When a nanosheet of CrCoS2Br2 (-0.5% equibiaxial in-plane strain) is calculated with PBE (remark: doubtful), the work function is 5.69 eV.
When a nanosheet of TiSSe is calculated with PBE (remark: doubtful), the work function is 5.39 eV.
When a sheet of Fe2SbPSe6 is calculated with PBEsol (remark: doubtful), the work function is 4.50 eV.
When a nanosheet of ZrTe2 (uniaxially strained by -0.5% along a shortest lattice vector) is calculated with LDA, the work function is 5.10 eV.